Calculated properties

Formula; System; Method; Remark; Result
clean Au(111); ordered monolayer of the carboxylic acid C9H18O2 (R-COOH → RCOO* + ½ H2, R = octyl); rev-vdW-DF2; "this kind of calculation missed its lab check; without the herringbone reconstruction"; most favourable monolayer density in terms of energy per molecule (of 3.92, 4.58 and 5.49) 5.49 molecules/nm²
interstitial H near the interface of amorphous Al2O3 on β-Ga2O3(-201); 1.2 Å from interface 2 in a-Al2O3, bonded to 1 O for q = +1 and to 1 Ga for q = -1; hybrid DFT (HSE06); "one site in one model; this method missed its lab check"; effective electron correlation energy, U_eff, of the defect in charge state 0 -3.66 eV
single Na atom on freestanding 1T-TiS2 monolayer with one S vacancy in the top S layer; -; HSE06+rVV10 on r2SCAN+rVV10 geometries; not checked against measurements; "Ea for penetration of the sheet from above, from the landing site 3.94 eV; Eb(bottom→top) through the sheet, referenced to the landing site 3.91 eV"
gaseous NbOCl3; N2 bath gas at 100 Pa, reactant at 10 Pa; unimolecular rate theory on r2SCAN-D4//PBE0-D3(BJ); the same calculation in ωB97M-V missed its lab check on main-group rates; "log10 of an upper bound on the total one-step unimolecular decomposition rate in s⁻¹ at 100 °C -45.4; log10 of an upper bound on the total one-step unimolecular decomposition rate in s⁻¹ at 200 °C -32.4; log10 of an upper bound on the total one-step unimolecular decomposition rate in s⁻¹ at 300 °C -24.1; log10 of an upper bound on the total one-step unimolecular decomposition rate in s⁻¹ at 400 °C -18.4"